| Crystal | Symmetry | Theory | Remark | Result |
|---|---|---|---|---|
| half-Heusler TiFeSb | - | vdW-DF-cx | - | max. atomic moment 1.05 Bohr magnetons; μ$_{0M}$ 0.22 T; abs(P(E$_F$)) 78 %; energy of the lowest non-ferromagnetic order relative to the ferromagnetic state 30 meV per magnetic atom |
| Ba5 Bi3 O11 | Amm2, #38 | r²SCAN+rVV10 | - | max. atomic moment 0.15 Bohr magnetons; μ$_{0M}$ 0.00 T; abs(P(E$_F$)) 0.00 %; energy of the lowest non-ferromagnetic order relative to the ferromagnetic state -7 meV per magnetic atom |
| Cl2 Ni2 O3 Te1 | P2$_1$/m, #11 | r²SCAN+U+rVV10 | - | max. atomic moment 1.67 Bohr magnetons; μ$_{0M}$ 0.00 T; energy of the lowest non-ferromagnetic order relative to the ferromagnetic state -15 meV per magnetic atom |
| CuCrO4 | P-1 | r²SCAN+U | - | max. atomic moment 0.71 Bohr magnetons; μ$_{0M}$ 0.00 T; energy of the lowest non-ferromagnetic order relative to the ferromagnetic state -2 meV per magnetic atom |
| Al1 La3 Si2 | Pnma, #62 | r²SCAN+rVV10 | the magnetic order is undecided | max. atomic moment 0.18 Bohr magnetons; μ$_{0M}$ 0.00 T; abs(P(E$_F$)) 0.00 %; energy of the lowest non-ferromagnetic order relative to the ferromagnetic state -4 meV per magnetic atom |
| Te5 V1 | Cmcm, #63 | r²SCAN+rVV10 | - | max. atomic moment 1.61 Bohr magnetons; μ$_{0M}$ 0.00 T; abs(P(E$_F$)) 0.00 %; energy of the lowest non-ferromagnetic order relative to the ferromagnetic state -10 meV per magnetic atom |
| Co1 O3 Sr2 | Immm, #71 | r²SCAN+rVV10 | the magnetic order is undecided | max. atomic moment 1.33 Bohr magnetons; μ$_{0M}$ 0.20 T; energy of the lowest non-ferromagnetic order relative to the ferromagnetic state -1 meV per magnetic atom |
| Nb1 O6 V2 | P1, #1 | r²SCAN+U | - | max. atomic moment 1.45 Bohr magnetons; μ$_{0M}$ 0.00 T; energy of the lowest non-ferromagnetic order relative to the ferromagnetic state -4 meV per magnetic atom |
| Cd1 F6 Ni2 | P-31m, #162 | r²SCAN+U | the magnetic order is undecided | max. atomic moment 1.75 Bohr magnetons; μ$_{0M}$ 0.00 T; energy of the lowest non-ferromagnetic order relative to the ferromagnetic state 0.0 meV per magnetic atom |
| F6 Li1 Os1 | R-3, #148 | r²SCAN | - | max. atomic moment 1.41 Bohr magnetons; μ$_{0M}$ 0.00 T; energy of the lowest non-ferromagnetic order relative to the ferromagnetic state -2 meV per magnetic atom |
| GdTb(PO4)2 | I-4m2 | HSE | 4f moments left out; the magnetic order is undecided | max. atomic moment 6.89 Bohr magnetons; μ$_{0M}$ 0.55 T; energy of the lowest non-ferromagnetic order relative to the ferromagnetic state 0.0 meV per magnetic atom |
| A15 niobium-germanium | - | r²SCAN | the magnetic order is undecided | max. atomic moment 0.09 Bohr magnetons; μ$_{0M}$ 0.09 T; abs(P(E$_F$)) 9 %; energy of the lowest non-ferromagnetic order relative to the ferromagnetic state 1 meV per magnetic atom |
| Ca1 Co1 O5 Ru1 | P-1, #2 | r²SCAN | - | max. atomic moment 2.56 Bohr magnetons; μ$_{0M}$ 0.12 T |
| Co3 O14 P4 | P2$_1$/c, #14 | r²SCAN+U | - | max. atomic moment 3.04 Bohr magnetons; μ$_{0M}$ 0.00 T; energy of the lowest non-ferromagnetic order relative to the ferromagnetic state -10 meV per magnetic atom |
| Cu3 Ni1 O9 P2 | P2$_1$/c, #14 | r²SCAN+U | - | max. atomic moment 1.73 Bohr magnetons; μ$_{0M}$ 0.00 T; energy of the lowest non-ferromagnetic order relative to the ferromagnetic state -11 meV per magnetic atom |
| Ca1 Fe4 Sb12 | Im-3, #204 | r²SCAN | - | max. atomic moment 1.45 Bohr magnetons; μ$_{0M}$ 0.00 T; abs(P(E$_F$)) 0.00 %; energy of the lowest non-ferromagnetic order relative to the ferromagnetic state -46 meV per magnetic atom |
| Mn2VO5 | C2/m | r²SCAN+U | - | max. atomic moment 3.98 Bohr magnetons; μ$_{0M}$ 0.97 T; energy of the lowest non-ferromagnetic order relative to the ferromagnetic state 2 meV per magnetic atom |
| Ni15O16 | R-3m | r²SCAN | the magnetic order is undecided | max. atomic moment 1.59 Bohr magnetons; μ$_{0M}$ 0.00 T; abs(P(E$_F$)) 100 %; energy of the lowest non-ferromagnetic order relative to the ferromagnetic state -127 meV per magnetic atom |
| La3CoZn | Pmc21 | r²SCAN | - | max. atomic moment 0.06 Bohr magnetons; μ$_{0M}$ 0.00 T; abs(P(E$_F$)) 15 %; energy of the lowest non-ferromagnetic order relative to the ferromagnetic state 11 meV per magnetic atom |
| B2 Fe7 Sc3 | R-3m, #166 | r²SCAN | - | max. atomic moment 2.62 Bohr magnetons; μ$_{0M}$ 0.97 T; abs(P(E$_F$)) 4 %; energy of the lowest non-ferromagnetic order relative to the ferromagnetic state 20 meV per magnetic atom |
| V5Mo | P-3m1 | r²SCAN | - | max. atomic moment 0.86 Bohr magnetons; μ$_{0M}$ 0.00 T; abs(P(E$_F$)) 0.00 %; energy of the lowest non-ferromagnetic order relative to the ferromagnetic state -8 meV per magnetic atom |
| Fe1 O6 V2 | C2/c, #15 | r²SCAN+U | - | max. atomic moment 3.44 Bohr magnetons; μ$_{0M}$ 0.00 T; energy of the lowest non-ferromagnetic order relative to the ferromagnetic state -1 meV per magnetic atom |
| C1 Sc3 | C2/m, #12 | r²SCAN | the magnetic order is undecided | max. atomic moment 0.09 Bohr magnetons; μ$_{0M}$ 0.10 T; abs(P(E$_F$)) 33 %; energy of the lowest non-ferromagnetic order relative to the ferromagnetic state 3 meV per magnetic atom |
| discandium carbide | P-3m1, #164 | r²SCAN | - | max. atomic moment 0.10 Bohr magnetons; μ$_{0M}$ 0.00 T; abs(P(E$_F$)) 0.00 %; energy of the lowest non-ferromagnetic order relative to the ferromagnetic state -24 meV per magnetic atom |